Simulation summary

PBEsol on r2SCAN+rVV10 geometries gives perovskite SrTiO3 ((111) film at +3% biaxial strain, space group Cc, pseudocubic axes a ≤ b ≤ c) (remark: not checked against measurements) an average oxygen Born charge along a of -2.93 e, a ⟨Z*bb⟩ of O of -2.99 e and an average Born effective charge of O along the c axis of -3.00 e. PBEsol on r2SCAN+rVV10 geometries predicts that Zr-substituted rutile TiO2 (1 Zr_Ti per 8-f.u. cell) ((110) film at +2% biaxial strain, space group Cm, the ideal rutile cell's axes a ≤ b) (remark: not checked against measurements; for one orientation of the dopants; its symmetry isn't settled) has an average oxygen Born charge along a of -2.86 e, a ⟨Z*bb⟩ of O of -2.86 e and an average Born effective charge of O along the c axis of -3.56 e. PBEsol on r2SCAN+rVV10 geometries gives anatase-phase TiO2 in which tin replaces 3 of the titanium atoms in 8 formula units (SG P2, 1 SQS cell, unstressed, ideal-anatase axes a ≤ b) (remark: not checked against measurements) an average oxygen Born charge along a of -2.70 e, a ⟨Z*bb⟩ of O of -2.70 e and an average Born effective charge of O along the c axis of -2.46 e. PBEsol on r2SCAN+rVV10 geometries predicts that the Ruddlesden-Popper phase Ca3Hf2O7 ((001) film at +2% biaxial strain, space group Cmc21, the ideal Ruddlesden-Popper cell's axes a ≤ b) (remark: not checked against measurements) has an average oxygen Born charge along a of -2.59 e, a ⟨Z*bb⟩ of O of -2.59 e and an average Born effective charge of O along the c axis of -2.52 e. PBEsol on r2SCAN+rVV10 geometries predicts that Sn-substituted rutile TiO2 (1 Sn_Ti per 8-f.u. cell) ((101)-oriented film fully strained on RuO2, P-1 symmetry, axes of the ideal rutile cell) (remark: not checked against measurements; for one orientation of the dopants) has an average oxygen Born charge along a of -3.11 e, a ⟨Z*bb⟩ of O of -2.97 e and an average Born effective charge of O along the c axis of -3.55 e. PBEsol on r2SCAN+rVV10 geometries gives the perovskite modification of BaTiO3 ((111)-oriented film under -2% biaxial strain, space group R3m, pseudocubic setting with a ≤ b ≤ c) (remark: not checked against measurements) an average oxygen Born charge along a of -3.11 e, a ⟨Z*bb⟩ of O of -3.11 e and an average Born effective charge of O along the c axis of -3.12 e. PBEsol on r2SCAN+rVV10 geometries predicts that perovskite SrHfO3 with 1 Al and 1 Nb both substituting for Hf per 8 formula units (minimum-energy configuration among those sampled, fully optimized, P-1 symmetry, a ≤ b ≤ c in pseudocubic notation) (remark: not checked against measurements) has an average oxygen Born charge along a of -2.73 e, a ⟨Z*bb⟩ of O of -2.72 e and an average Born effective charge of O along the c axis of -2.71 e. PBEsol on r2SCAN+rVV10 geometries gives the Ruddlesden-Popper phase Sr2TiO4 ((001) film clamped to the lattice of LaNiO3, space group I4/mmm, the ideal Ruddlesden-Popper cell's axes a ≤ b) (remark: not checked against measurements) an average oxygen Born charge along a of -3.01 e, a ⟨Z*bb⟩ of O of -3.01 e and an average Born effective charge of O along the c axis of -2.58 e. PBEsol on r2SCAN+rVV10 geometries predicts that TiO2 in the rutile structure with Al on 1 of the Ti sites and Li on 1 of the interstitial sites in 16 formula units (lowest-energy configuration in the search, zero-stress geometry, symmetry Cm, a ≤ b along the parent rutile axes) (remark: not checked against measurements; the rutile cell can't hold a distortion that may lower it) has an average oxygen Born charge along a of -2.82 e, a ⟨Z*bb⟩ of O of -2.85 e, an average Born effective charge of O along the c axis of -3.52 e, an average lithium Born charge along a of 1.20 e, a ⟨Z*bb⟩ of Li of 1.01 e and an average Born effective charge of Li along the c axis of 1.13 e. PBEsol on r2SCAN+rVV10 geometries predicts that the Ruddlesden-Popper phase Ca2TiO4 (stress-free, space group Pbca, the ideal Ruddlesden-Popper cell's axes a ≤ b) (remark: not checked against measurements) has an average oxygen Born charge along a of -2.87 e, a ⟨Z*bb⟩ of O of -2.87 e and an average Born effective charge of O along the c axis of -2.64 e. PBEsol on r2SCAN+rVV10 geometries gives Ce-substituted rutile TiO2 (1 Ce_Ti per 8-f.u. cell) (stress-free, space group Cm, the ideal rutile cell's axes a ≤ b) (remark: not checked against measurements; its symmetry isn't settled) an average oxygen Born charge along a of -2.84 e, a ⟨Z*bb⟩ of O of -2.84 e and an average Born effective charge of O along the c axis of -3.58 e. PBEsol on r2SCAN+rVV10 geometries gives anatase-phase TiO2 in which germanium replaces 5 of the titanium atoms in 8 formula units (SG P2, 1 SQS cell, unstressed, ideal-anatase axes a ≤ b) (remark: not checked against measurements) an average oxygen Born charge along a of -2.43 e, a ⟨Z*bb⟩ of O of -2.43 e and an average Born effective charge of O along the c axis of -2.28 e. PBEsol on r2SCAN+rVV10 geometries predicts that rutile-phase TiO2 containing 2 In in place of Ti and 2 Cl in place of O per 8 formula units (lowest arrangement found, stress-free, space group Imma, the ideal rutile cell's axes a ≤ b) (remark: not checked against measurements) has an average oxygen Born charge along a of -2.77 e, a ⟨Z*bb⟩ of O of -2.77 e, an average Born effective charge of O along the c axis of -3.12 e, an average chlorine Born charge along a of -1.31 e, a ⟨Z*bb⟩ of Cl of -1.31 e and an average Born effective charge of Cl along the c axis of -1.59 e. PBEsol on r2SCAN+rVV10 geometries predicts that anatase-phase TiO2 in which zirconium replaces 6 of the titanium atoms in 8 formula units (single SQS, zero stress, space group P-1, ideal anatase axes with a ≤ b) (remark: not checked against measurements) has an average oxygen Born charge along a of -2.86 e, a ⟨Z*bb⟩ of O of -2.87 e and an average Born effective charge of O along the c axis of -2.59 e. PBEsol on r2SCAN+rVV10 geometries predicts that NaCl-type MgO with 1 Be substituted for Mg per 16 formula units ((111) film at -1% biaxial strain, space group Cm, pseudocubic axes a ≤ b ≤ c) (remark: not checked against measurements) has an average oxygen Born charge along a of -1.96 e, a ⟨Z*bb⟩ of O of -1.96 e and an average Born effective charge of O along the c axis of -1.96 e. PBEsol on r2SCAN+rVV10 geometries gives rutile TiO2–ZrO2 with (100) superlattice ordering (period of 3 + 1 cation planes, relaxed to zero stress, P2, referred to the parent rutile axes) (remark: not checked against measurements) an average oxygen Born charge along a of -3.02 e, a ⟨Z*bb⟩ of O of -3.03 e and an average Born effective charge of O along the c axis of -3.40 e.